crystal & symmetry & theory & formation energy per atom [eV/atom] \\
\hline
lead bromofluoride & C2/m & r2SCAN meta-GGA & -1.8 \\
BaAuH$_3$ & P4/mbm & r2SCAN meta-GGA & -0.4 \\
Na$_6$ZnSn$_2$ & C2/m & r2SCAN meta-GGA & -0.2 \\
SrMg$_4$GeSb$_2$ & R-3m & r2SCAN meta-GGA & -0.7 \\
Cu$_2$Zn$_2$Al$_4$Te$_9$ & P1 & r²SCAN+rVV10 & -0.5 \\
Mg$_2$(OH)$_3$Br & P2$_1$/m & GGA-PBE & -1.7 \\
Al$_2$SiO$_2$N$_2$ & P2$_1$/m & GGA-PBE & -2.0 \\
SrCdPF & P4/nmm & r2SCAN meta-GGA & -2.0 \\